Simulation summary

compound, symmetry, system, theory, remark, result
AsMo2S2, No. 11, "(0 1 0) slab, 7.9 Å film", r²SCAN+rVV10, -, workfunction 4.6 eV
Bi2Sb2SeTe5, No. 44, -, GGA-PBEsol, -, ΔEf 0.0 eV/atom
GeNb4Se8, No. 12, "2D sheet, 2 layers", r²SCAN+rVV10, -, mean distance to the closest neighbouring atom 2.602 Å; distance between the outermost atomic planes 23.78 Å; average spacing between adjacent layers 13.35 Å
Ge5Si2C, Pm, "Al substituting for Ge (site 4 of 5), 5% Al", HSE, -, density of states N(E) averaged over approximately EF ± 0.4 eV 0.106 states/eV per atom
Pb7Se4Te3, No. 71, "neutral Te vacancy (site 1 of 2), 28-atom cell, from the pure elements", AM05, doubtful: it includes the strain energy of another functional's geometry, ΔEf 2.2 eV
Bi2Sb2S2TeSe3, Cm, -, rev-vdW-DF2, -, average distance from Te to its 3 nearest neighbors 3.139 Å; average distance from Se to its 3 nearest neighbors 2.914 Å
Cs3Ga2O6Tl, No. 12, -, r²SCAN, -, atomic volume 16 Å³/atom
orthorhombic GdMnO3, -, "(0 0 1) slab, 10.6 Å film", GGA-PBEsol, not the ground state, mean distance to the closest neighbouring atom 1.994 Å; vertical distance between the film's topmost and bottommost nuclei 9.593 Å; minimum nearest-neighbour distance 1.873 Å
Ge2Mn, No. 140, "Co at the Mn position, 1 in 8", r²SCAN, "doubtful: the cells may differ in a second way, such as a distortion that only some of them made, so their differences needn't come from the stated change", density of states N(E) averaged over approximately EF ± 0.4 eV 0.387 states/eV per atom; spin polarisation in the vicinity of the Fermi level -12.97 %; total spin moment ms of the cell 15.94 Bohr magnetons; largest atomic spin magnetic moment 3.433 Bohr magnetons
BaSrGe2, Pmc21, -, PET-MAD-S 1.6 (machine-learned potential), -, Voigt–Reuss–Hill shear modulus 26.78 GPa; Young's modulus (Voigt–Reuss–Hill average) 65.13 GPa; νH 0.216; isotropic aggregate VP 3.861 km/s; isotropic aggregate VS 2.324 km/s; θD from the mean sound velocity 243.6 K
PbZnTe2, P3m1, "sheet, 2 layers", DFT-LDA, -, average electron effective mass 0.08 m_0
Ge2LaNiPd, No. 129, "(1 0 0) slab, 4.2 Å film", r²SCAN, -, workfunction 3.9 eV
Mn2Co21B6, Fm-3m, "Ga substituting for B, 1 in 6", GGA-PBEsol, -, density of states N(E) averaged over approximately EF ± 0.4 eV 1.203 states/eV per atom; spin polarisation in the vicinity of the Fermi level -25.76 %; total spin moment ms of the cell 26.56 Bohr magnetons; largest atomic spin magnetic moment 2.493 Bohr magnetons
Rb2SrCaAs2, P-4m2, "neutral Ca vacancy, 24-atom cell", r²SCAN+rVV10, -, total spin moment ms of the cell 2 Bohr magnetons; largest atomic spin magnetic moment 0.312 Bohr magnetons
Co5Fe6Ni, No. 164, -, SevenNet-l3i5 (machine-learned potential), without LO-TO splitting, highest Γ-point phonon frequency 320 1/cm
AlFe3Ni4, No. 139, -, r²SCAN, -, magnetization M 1.4 μB/atom